{"compound": "1:2 ordered perovskite barium zinc tantalate", "method": "r2SCAN", "average ħω_LO [meV]": 68}
{"compound": "Sr2CaSe3", "space_group": "P-3m1, No. 164", "method": "r²SCAN+rVV10 and r²SCAN", "average ħω_LO [meV]": 28}